According to transition-state theory on rev-vdW-DF2//r²SCAN+rVV10, the reaction Mo(cht)(CO)3 → Mo(cht)(CO)2* + CO (Mo(cht)(CO)3 = tricarbonyl(cycloheptatriene)molybdenum) at a full inhibitor layer of butylphosphonic acid (bound by BuPO3H2 + OH* → PC4H10O3* + H2O; 3.4 per nm²), less one molecule per cell, on OH-terminated amorphous SiO2 (4.1 OH nm⁻²) (1.45 nm² cell, gas at 10 Pa) (remark: not checked against measurements; a spectator ligand has slipped on or left its metal; from a constrained structure, not a true saddle; one patch of a glass that a learned potential made; the slab has a lower form; with estimated vibrations) has a log10 of the net rate per site in s⁻¹, ignoring competing reactions (150 °C) of -22.1, a log10 of the net rate per site in s⁻¹, ignoring competing reactions (250 °C) of -18.1 and a log10 of the net rate per site in s⁻¹, ignoring competing reactions (350 °C) of -15.4.

At the LAK on r²SCAN geometries level, an O atom (bonded to 2 In and 3 Zn; to 2 In and 2 Zn without the defect; 2.48 Å from the defect) at an O vacancy holding one H (charge +1; as H on metal; the missing O was bonded to 1 In, 1 Ga and 2 Zn; nearest metals Zn at 1.7 Å, Zn at 1.8 Å, Ga at 2.1 Å, In at 3.0 Å and Zn at 3.2 Å) in amorphous InGaZnO4 generated with a cooling rate of 3 K/ps (remark: such values missed their lab check; a learned potential made the glass; includes a lasting rearrangement of the glass) shows a quadrupole coupling C_Q of ¹⁷O of 1.70 MHz.

At the r²SCAN+rVV10 level, substitutional defect O_S in an unsupported 1T-SnS2 sheet one monolayer thick (remark: such values missed their lab check) shows a transition level above valence band (+2/0) of -0.44 eV, a transition level below conduction band (+2/0) of 2.39 eV and a transition level relative to the vacuum level (+2/0) of -7.55 eV.

According to rev-vdW-DF2, C2H2 adsorbed on Al/Rh-terminated RhAl(110) (remark: this method missed its lab check) has an adsorption energy (negative if bound) of -2.38 eV and a formation energy (against CH4(g) and H2(g)) of 2.13 eV.

According to RPBE//rev-vdW-DF2, the surface reaction HF(ads) → F(ads) + H(ads) on Mo(110) has an activation barrier from the adsorbed reactant of 0.16 eV and an energy of the transition state relative to the gas-phase reactant of 0.11 eV.

At the PBE0-D3(BJ)/SMD//B3LYP-D4 with no outer waters level, the aqueous ligand substitution [PtCl4(H2O)2] + Cl⁻ → [PtCl5(H2O)]⁻ + H2O (remark: the same calculation in ωB97M-V/SMD missed its lab check; the method's mean absolute error on like measurements is 8.8 log units) shows a log10 of the binding constant at 25 °C of 13.6.

According to rev-vdW-DF2, an adlayer of cymene on Ru(10-15) (1.69 nm² cell, cymene: p-cymene) has a work function (0.6 per nm²) of 4.07 eV, a mean Bader charge per adsorbate (0.6 per nm²) of -0.21 e, a work function (1.2 per nm²) of 3.73 eV, a mean Bader charge per adsorbate (1.2 per nm²) of -0.33 e, a work function (1.8 per nm²) of 3.48 eV and a mean Bader charge per adsorbate (1.8 per nm²) of -0.55 e.

According to optB88-vdW//rev-vdW-DF2, CCHCHCHCC on Rh(211) (remark: the same calculation in rev-vdW-DF2 missed its lab check) has a formation energy (against CH4(g) and H2(g)) of 5.78 eV.